Calculated properties

2H-MoSe2 (P63/mmc) with Te on 6.25% of the Se sites (2.0×10²¹ cm⁻³) (bulk layered crystal, periodic array of neutral dopants, at the undoped r2SCAN+rVV10 lattice, no spin-orbit coupling) was studied in LAK on r2SCAN+rVV10 geometries (remark: not checked against measurements), where its CB velocity ratio (doped/undoped, corrected for zone folding, at the EF expected for 1 e⁻ per dopant) equals 1, its unfolded CB spectral weight at EF assuming 1 e⁻ per dopant equals 97 %, its relative Te weight in conduction-band states at the one-electron-per-dopant filling level equals 1.8 % and its site-projected conduction-band weight (replaced atom, before doping, at the level reached with one electron per dopant) equals 1.0 %. the reaction N2O* → N2* + O* on Rh(111) precovered with 1.9 (MeCp) per nm² (1.57 nm² cell) was studied in r2SCAN+rVV10//rev-vdW-DF2 (remark: the same calculation in rev-vdW-DF2 missed its lab check on clean surfaces' barriers; the slab's lower magnetic state isn't used), where its reaction barrier measured from the adsorbed reactant equals 0.17 eV, its Ea,rev (from separately adsorbed products) equals 2.59 eV and its ETS relative to the gas-phase reactant equals -0.85 eV. A surface Co atom (bonded to 9 Co, and to I of the adsorbate; level with the adsorbate-free surface's top heavy atom; one of 10 alike) beside reacted SiI4 (split into Si (on Co) and 4 × I (on Co)) on bare Co(0001) (coverage 1.19 per nm²) was studied in RPBE ΔSCF on r2SCAN+rVV10 geometries (remark: its lab check passed, but had no case like this; other products may be lower; about the mean of a spin-split line), where its cobalt 2p3/2 core-electron binding energy shift (ΔCEBE) from the same level in the substrate equals -0.18 eV. Within HSE06 ΔSCF on r2SCAN+rVV10 geometries, a surface Zn atom (bonded to 3 O, and to F of the adsorbate; 2.6 Å below the adsorbate-free surface's top heavy atom) beside reacted HF (split into F (on Zn) and H (on O)) on fluorinated wurtzite ZnO(10-10), with 11.9 F per nm² (coverage 0.75 per nm²) (remark: its lab check passed, but had no case like this; the surface is metastable, as it has a lower form; its calibration, in a metal, may not carry over; other products may be lower) is found to have a Zn 2p3/2 core-level binding energy (CLBE, from the surface's pre-adsorption vacuum level, aligned to one measured peak) of 1028.21 eV. Within DFT (r2SCAN), Mn substitution for Al at the Al-terminated θ-CuAl2(001) ∥ Ta-terminated WC-type TaN(0001) CSL interface (one solute atom per 1.08 nm², matched at 3:15 surface cells, rotated by 15°, TaN strained by 0.1% and -3.7%) (remark: this method missed its lab check; an idealized interface, with no sites tried inside the TaN; the fracture surfaces are metastable; the host has moments that may be an artifact; the conductor would break within itself first) is found to have a Rice-Wang ΔW_sep per solute, solute retained on the cleaved TaN surface (< 0 embrittling) of 0.23 eV and a change in work of separation per unit area, solute on the TaN fracture surface of 0.03 J m-2. Within r2SCAN+rVV10, the etch step Cl2(g) → Cl (on a further Ge) + Cl (on a further Ge), with the surface's Ge-Ge and Ge-Ge parted, and Ge-F formed (the first reaction of Cl2 near the Ge-Ge back bond of (*Ge)GeF3; once the site has reacted with 2 F2) on F-terminated Ge(111) with one F per top-layer Ge atom (1.25 nm² cell) (remark: an adsorbed atom starts beneath the surface) is found to have a Cl-Cl distance at the transition state, a bond that the reaction breaks of 2.36 Å and a minimum possible magnitude of the TS imaginary frequency of 107 cm^-1. Within RPBE//r2SCAN+rVV10, the reaction CH2* → CH* + H* (decomposition of an adsorbed fragment; the group's H moves to a surface Si atom that is two bonds from its site) bridging the two atoms of one dimer (Si and Si) on otherwise bare Si(001)-(2×1) (2.36 nm² cell) (remark: r2SCAN+rVV10 missed its lab check on barriers) is found to have an activation energy for the back reaction of 1.35 eV. The band of the wag of NH2 bonded to two Hf (2 modes per cell) at the reacting site after the step N-H* + HfCl4 → N-HfCl3* + HCl on aminated monoclinic HfO2(001), with 3.8 bridging NH2 and 3.8 bridging OH per nm² (1.1 nm² cell) was studied in rev-vdW-DF2 (remark: such values missed their lab check in r2SCAN+rVV10; the product may have lower forms), where its intensity-weighted band center in the harmonic approximation equals 783 cm^-1. Within DFT (r2SCAN), the C54 TiSi2 (113) twin boundary with W substituting for Si (2.79 solute atoms per nm², with a the shortest axis and c the longest) is found to have a closest W-Si approach of 2.67 Å, a closest W-Ti approach of 2.70 Å, a Bader charge on the tungsten solute of -0.06 e and an additional expansion perpendicular to the boundary plane vs. the clean boundary of 0.11 Å. A random O atom in a-In-Zn-O (cation ratio In:Zn = 5:1) (defect-free) was studied in LAK with a full core hole on r2SCAN geometries (remark: such values missed their lab check; a learned potential made the glass), where its spectral centroid Ec of the O K-edge absorption over 528–548 eV at 1 eV broadening, calibrated using the measured ZnO peak and averaged over the 3 sites with 2 In + 2 Zn coordination equals 538.32 eV, its O K-edge XAS centroid (528–548 eV, 1 eV broadening, calibrated to the measured ZnO peak, averaged over the 17 O sites bonded to 3 In) equals 538.22 eV, its spectral centroid Ec of the O K-edge absorption over 528–548 eV at 1 eV broadening, calibrated using the measured ZnO peak and averaged over the 16 sites with 3 In + 1 Zn coordination equals 538.30 eV and its O K-edge XAS centroid (528–548 eV, 1 eV broadening, calibrated to the measured ZnO peak, averaged over the 18 O sites bonded to 4 In) equals 538.20 eV. HfO2:Tm (6.25 cat%) in the monoclinic P21/c phase with compensating V_O on 1.56% of sites (stress-free, one quasi-random Hf30Tm2O63 cell) was studied in DFT (r2SCAN) (remark: not checked against measurements), where its shortest pseudocubic lattice parameter equals 5.132 Å, its pseudocubic lattice parameter bpc, with apc ≤ bpc ≤ cpc equals 5.197 Å and its longest edge of the pseudocubic cell equals 5.305 Å. A Ga atom (bonded to 4 O; 2.79 Å from the defect) at an O vacancy with one H 4.2 Å away (charge -1; as H on metal; the missing O was bonded to 2 In and 1 Zn; the metals nearest to the vacant site are In at 1.6 Å, In at 1.8 Å, Zn at 2.2 Å, Zn at 2.6 Å and In at 3.4 Å) in InGaZnO4 (amorphous, low density, 5.24 g/cm³) was studied in DFT (r2SCAN) (remark: not checked against measurements; a learned potential made the glass; metals trap two of the electrons, and in HSE06 such forms are almost never as stable as charge +1; without the cell's charged background, about 0.2 eV higher per unit of positive charge; with the core hole its sign may differ), where its Ga 1s binding energy shift in the initial-state approximation, relative to the Ga mean in the pristine film equals -0.27 eV and its initial-state ΔBE(Ga 1s) vs. the same atom without the defect equals -0.18 eV. A free-standing 1.86 nm thick (110) film of RuSi (Pm-3m) (9 atomic layers) was studied in PBEsol + non-self-consistent spin-orbit coupling on rescaled r2SCAN geometries, where its density of states at the Fermi level equals 0.269 states/(eV atom). gaseous MoO2Cl2(thf) (name: dichlorodioxo(tetrahydrofuran)molybdenum) was studied in binary-encounter-Bethe (BEB) theory on G0W0 levels//ωB97X-D3(BJ) (remark: not checked against measurements), where its peak electron-impact TICS equals 26.1 Å² and its energy of the electron-impact ionisation cross-section maximum equals 80 eV. Within r2SCAN+rVV10//rev-vdW-DF2, adsorbed SiH3SiHSiH3 on tetragonal MoSi2(112) (Si termination, 5.6 I/nm² preadsorbed) (1.24 nm² cell) (remark: the same calculation in rev-vdW-DF2 missed its lab check on clean surfaces; the surface itself rearranges; the layer rearranges into a higher form than its reference, and a lower one may exist; the search may have missed a lower arrangement of the layer) is found to have a formation energy relative to SiH4(g) and H2(g) of -0.11 eV and a weakening of adsorption relative to the clean surface (positive if weaker) of 0.98 eV. the reaction Ta(cyclo[CCHCHCHCH])(CO)4* → Ta(CO)4* + cyclo[CCHCHCHCH]* on N-terminated ε-TaN(10-11) was studied in harmonic transition-state theory on rev-vdW-DF2 (remark: this method missed its lab check on barriers; an adsorbate's ring lies on the surface, and has nearly left its metal), where its log10 k_fwd (s⁻¹) at 200 °C equals 8.0, its log10 k_fwd (s⁻¹) at 300 °C equals 8.8 and its log10 k_fwd (s⁻¹) at 400 °C equals 9.4. Within DFT (r2SCAN), an In atom (bonded to 6 O; 3.00 Å from the defect) at interstitial H (charge -1; as H on metal; nearest metals Zn at 1.8 Å, In at 1.9 Å, Ga at 2.6 Å, Ga at 3.0 Å and In at 3.0 Å) in amorphous InGaZnO_x (In/Ga/Zn molar ratio 3/2/1) (remark: such values missed their lab check, which had only other elements; a learned potential made the glass; usually not the lowest form at this charge) is found to have a C_Q(¹¹⁵In) of -138 MHz and an electric field gradient asymmetry parameter of 0.73. A Ga atom (bonded to 5 O at 1.89 to 2.03 Å) in amorphous In-Ga-Zn oxide (In:Ga:Zn = 2:1:3) (defect-free, quenched sample 4) was studied in r2SCAN with semicore states (remark: such values missed their lab check; a learned potential made the glass), where its ⁷¹Ga C_Q equals 23.7 MHz. the aqueous conversion of [Hf(C3H2O4)(OH)(H2O)5]⁺ (square antiprismatic, singlet, ligand bound by 2 carboxyl O) to [Hf(C3H2O4)(OH)(H2O)3]⁺ (octahedral, singlet, ligand bound by 2 carboxyl O) (balanced by liquid water; ligand, in any protonation state: malonate) was studied in r2SCAN-D4/SMD//B3LYP-D4 with no outer waters (remark: not checked against measurements), where its standard Gibbs energy difference (products − reactants) at 25 °C equals -9.7 kJ/mol. Re-doped 2H-MoTe2 (P63/mmc) with 2% of Mo sites substituted (2.6×10²⁰ cm⁻³) (bulk layered crystal, periodic array of neutral dopants, at the undoped r2SCAN+rVV10 lattice, site symmetry mm2, no spin-orbit coupling) was studied in LAK on r2SCAN+rVV10 geometries (remark: not checked against measurements; another form is close in energy, and other methods may prefer it), where its undoped-host energy of the K conduction-band valley measured from the conduction band minimum equals 0.171 eV, its doping-induced change in the energy of the K electron valley above the conduction band edge equals -0.016 eV, its energy of the K valence-band valley below the valence-band maximum in the undoped host equals 0.025 eV and its change on doping of the energy by which the K valence valley sits below EV equals -0.005 eV. Within RPBE//rev-vdW-DF2, CH3CH(CH2)CH3 ligand loss from adsorbed Al(CH3CH(CH2)CH3)3, Al(CH3CH(CH2)CH3)3* → Al(CH3CH(CH2)CH3)2* + CH3CH(CH2)CH3*, on the Al-terminated NiAl(100) surface (remark: the top lies below the separated reactants or products) is found to have an ETS relative to the gas-phase reactant of 0.12 eV. Within TASK on r2SCAN+rVV10 geometries, 2H-MoSe2 (space group P63/mmc) doped with 2.0×10²¹ cm⁻³ sulfur occupying 6.25% of the selenium sites (bulk layered crystal, periodic array of neutral dopants, at the undoped r2SCAN+rVV10 lattice, no spin-orbit coupling) (remark: not checked against measurements) is found to have an energy of the conduction-band valley at fractional position 0.25 along the K→H line relative to the conduction-band minimum, undoped host of 0.032 eV, a doped-minus-undoped energy of the conduction valley at 0.25 of the way from K to H relative to the conduction band edge of -0.069 eV, an energy of the K valence-band valley below the valence-band maximum in the undoped host of 0.330 eV and a change on doping of the energy by which the K valence valley sits below EV of 0.037 eV. zincblende Al0.67Sc0.33N containing substitutional Zn (4.17 at.%, cation basis) and O (4.17 at.%, anion basis) (stress-free, one quasi-random Al30Sc16Zn2N46O2 cell) was studied in HSE06 on r2SCAN+rVV10 geometries (remark: not checked against measurements), where its relative energy (wurtzite phase = 0) equals 108.4 meV per formula unit. The etch step (*O)2Si(OH)2 + H2O(g) → (*O)Si(OH)3 + *OH (H2O breaking the Si-O back bond) on amorphous SiO2 with an OH coverage of 4.1 nm⁻² (at a site where one Si atom starts bonded to O at 1.60, O at 1.63, O at 1.64, O at 1.64 Å, 1.45 nm² cell) was studied in r2SCAN+rVV10 (remark: this method missed its lab check on barriers; a higher saddle may lie on the way; one patch of a glass that a learned potential made; one site of one small amorphous model; the surface is metastable, as it has a lower form), where its energy barrier for the back reaction equals 0.99 eV.